First-principles data

| Crystal | Case | Method | Bader charge of the Ga atom [e] | Total Bader charge of the ligands [e] | Outward displacement of the Ga atom [Å] | Length of the Ga atom's shortest bond to the surface [Å] | Number of the Ga atom's remaining bonds to the surface |
|---|---|---|---|---|---|---|---|
| GaF3(01-12) with one added GaF3 unit | added Ga atom (originally bonded to 6 F) carrying 3 OCH3 (the surface has 3 F fewer), 2.01 nm² cell | r²SCAN+rVV10 | 2.10 | -1.78 | -0.02 | 2.00 | 2 |